Calculated properties

We ran LDA on the (001) surface plane of rock-salt MgSe (space group Fm-3m, cubic) (5.4 Å film) and found that its electron affinity is 3.36 eV.

When the point defect Cl(Se) (site 1 of 4) in HfSSe (space group P3m1, trigonal) (25% Cl) is calculated with PBE+D3(BJ), the lattice constant a is 3.626 Å, the lattice constant c is 23.65 Å, the mean distance from the doped site to its 3 nearest neighbours is 2.644 Å and the change in volume per atom is -2.124 %.

When SnGeSSe (space group R3m, rhombohedral) is calculated with PET-MAD-S 1.6 (machine-learned potential) (remark: doubtful: it relaxed to a cell whose proportions differ from the given one's by over 8%; without LO-TO splitting), the top optical phonon is 241 cm⁻¹.

We ran SevenNet-0 (machine-learned potential) on ZrTiSi2 (space group Pmn21) and found that its bulk modulus is 138 GPa.

We ran PBEsol on ZnCdSi2Bi4 (space group I-4, tetragonal) and found that its energy of formation is 0.25 eV per atom.

When Cs4H4SeS3O16 (space group P1) is calculated with PBEsol, the density is 3.469 g/cm³, the mean distance to the nearest neighbour is 1.582 Å, the lattice constant a is 5.844 Å, the lattice constant b is 8.224 Å, the lattice constant c is 9.996 Å and the mean distance from S to its 4 nearest neighbours is 1.496 Å.

When the (001) surface plane of Co2Cu2Al (space group I4/mmm, tetragonal) (14.6 Å film) is calculated with PBE, the work function is 4.46 eV.

We ran MACE-MPA-0 (machine-learned potential) on the (100) surface plane of PtNi4 (space group C2/m, monoclinic) (7.2 Å film) and found that its surface energy is 2.23 J/m².

When the point defect Ag(Cd) in CdSnP2 (space group R3m, rhombohedral) (1 in 7) is calculated with PBEsol, the lattice constant a is 4.135 Å, the lattice constant c is 20.27 Å, the mean distance from the doped site to its 4 nearest neighbours is 2.414 Å and the change in volume per atom is -1.190 %.

When the (100) surface plane of LiAlBr4 (space group Cmmm, orthorhombic) (16.8 Å film) is calculated with HSE06@PBE, the theoretical band gap is 1.99 eV.

When the (110) surface plane of B1 LiH (5.6 Å film) is calculated with LAK, the theoretical smallest direct gap is 4.099 eV.

We ran LDA (VWN) on the (11-20) surface plane of PtCu2 (space group P-3m1, trigonal) (5.4 Å film) and found that its theoretical band gap is 0.00 eV.

We ran r²SCAN on Zr2GeSiO8 (space group P2/m) (remark: doubtful: the cell and its end members may not have kept one structure) and found that its energy of mixing from Ge3SiO8 and Zr3SiO8 in the P2/m structure is 61.11 meV/atom.

We ran PET-MAD-S 1.6 (machine-learned potential) on Pb3S2Se (space group P-3m1, trigonal) (remark: without LO-TO splitting) and found that its top optical phonon is 224 cm⁻¹.

When the point defect C(N) (site 1 of 2) in Ti4N4SO (space group Cm, monoclinic) (1 in 12) is calculated with HSE06+D3(BJ), the theoretical gap between filled and empty levels is 1.593 eV, the net spin moment of the cell is 1 μB and the largest spin moment on one atom is 0.383 μB.

We ran rev-vdW-DF2 on a sheet of ZrPtS2Se2 (space group Pm) (1 layer) and found that its hole mass (harmonic mean over directions) is 0.700 m_e.

When the point defect Hg(Li) in LiSnCl3 (space group R3c, rhombohedral) (1 in 6) is calculated with PBE, the substitution energy is 3.52 eV.

We ran PBEsol on the (10-10) surface plane of NiFe (space group R-3m, rhombohedral) (4.3 Å film) and found that its surface energy is 2.63 J/m².

We ran vdW-DF2 on InGaAl3As5 (space group Cm) and found that its energy of mixing from Ga2Al3As5 and In2Al3As5 in the Imm2 structure is 2.275 meV/atom.

We ran PET-OMat-S (machine-learned potential) on Fe2TeSe (space group R-3m, rhombohedral) and found that its volume is 16.5 Å³ per atom.

We ran PBE on the point defect Cl(S) (site 1 of 3) in a sheet of NbMoS3Se (16.7% Cl) (remark: doubtful: the average over energy may be far from the value at the Fermi level itself, and can even change the other way) and found that its density of states within about 0.4 eV of the Fermi level is 0.305 states/eV per atom.

When the neutral point defect Si(C) (site 2 of 5) in 15R-SiC (40-atom cell) is calculated with HSE06@PBE, the theoretical gap between filled and empty levels is 1.138 eV.

When a 2D slab of Ga2TeSe is calculated with PBEsol+D3(BJ) (remark: doubtful), the ionization potential is 4.98 eV.

We ran PBE+D3(BJ) on In6PAs3Sb2 (space group P3m1, trigonal) and found that its density of states within about 0.4 eV of the Fermi level is 0.474 states/eV per atom.